First-principles data

- initially bare Al(110), then modified (added F: 8.9 per nm²), recoil ejection of AlF from the surface, kick along the outward normal to the group AlF as a whole with ligands that it shared with its neighbours, which has 7 Al-Al and 1 F-Al bonds to the surface and whose Al lies 4.31 Å below the highest atom, 0.90 nm² cell at 0 K, one trajectory after a recoil of 6.032 eV: r2SCAN molecular dynamics max atomic displacement (slab atoms, at the time of AlF escape) 2.95 Å
- the reaction Ni(Me-amd)2* → Ni(Me-amd)* + Me-amd* on Ni(111), Me-amd: N,N'-dimethylacetamidinate: RPBE//rev-vdW-DF2 (remark: the barrier may be too low, as DFT didn't follow the whole path; the reactant is unbound in this method, so this means little) forward barrier Ea,fwd, referenced to the adsorbed reactant 0.32 eV
- interstitial K near the Si(001)/Si₄O₅N₂ interface, 0.3 Å into the Si from interface 2, bonded to 1 H + 2 N + 6 O at charge +1, bonded to 1 H + 2 N + 2 O + 2 Si at charge -1: HSE (remark: one site in one model; includes a wider rearrangement of the stack; its depth differs with its charge; this method missed its lab check) effective electron correlation energy, U_eff, of the defect in charge state 0 -2.11 eV
- gas-phase protolysis Rh(C2H4)2Cp + CH3C(O)OH → Rh(CH3C(O)O)(C2H4)2 + CpH: ωB97M-V//ωB97X-D3(BJ) (remark: this method missed its lab check on activation energies; part of the path wasn't followed, so the barrier may be higher) Δ‡H at 298 K (singlet PES, referenced to separated reactants) 110.7 kJ mol⁻¹
- beta-Ga2O3 (C2/m), Ca on Ga's site next to Si on Ga's site, charge 0, at a 6-fold site of Ga and a 4-fold site of Ga, C1 symmetry, local vibrational mode: the 2nd highest of 4: r²SCAN (remark: its lab check passed, but had no case like this) change in harmonic wavenumber when the defect's silicon-28 atom is replaced by silicon-30 -10.5 cm^-1, harmonic isotopic shift on replacing ¹⁶O with ¹⁸O at a site 1.65 Å from the defect's Si -15.9 cm^-1
- amorphous Ga-Zn oxide (Ga:Zn = 2:1), O atom (neighbours Ga at 1.83 Å (which has 4 O), Ga at 1.84 Å (4 O), Zn at 1.94 Å (4 O); 2.25 Å from the defect) at an O vacancy (charge 0; the missing O was bonded to 2 Ga and 1 Zn; nearest metals Ga at 1.4 Å, Ga at 1.7 Å, Zn at 2.3 Å, Ga at 3.1 Å and Ga at 3.1 Å), 1 eV broadening, energy scale calibrated to ZnO's measured peak: LAK with a full core hole on r2SCAN geometries (remark: not checked against measurements; a learned potential made the glass) X-ray absorption cross-section σ at O K-edge peak 1 of 2 1.13 Mb, σ_peak (O K-edge, 2nd of 2 peaks) 0.44 Mb
- In adatom defect on a suspended 1T-HfSe₂ monolayer: dielectric-dependent range-separated hybrid r2SCAN (remark: a shallow level, mostly set by the cell's size; depends on the cell's size; such values missed their lab check) E(+/0) - E_VBM 1.48 eV, E_CBM - E(+/0) 0.58 eV, (+1/0) transition level referenced to vacuum -5.02 eV
- Si vacancy with added H near the interface of SiO2 on Si(001) (model 3), 3.4 Å deep in Si, measured from interface 1: TASK (remark: one site in one model; includes a wider rearrangement of the stack; its rebonding leaves an atom further out short of a bond; the same calculation in HSE06 missed its lab check) Fermi energy relative to the Si VBM at which charge states 0 and -1 are equally stable 0.49 eV